| Formula | System | Theory | Remark | Interlayer binding energy per interface [meV/Å²] |
|---|---|---|---|---|
| 6-layer stack of BN in Ab Bc Ca Ab Ca Ab stacking | stacking sequence read from the bottom up, capital letters denote anions | rev-vdW-DF2 | not checked against measurements; this method probably binds layers somewhat too strongly | 21.42 |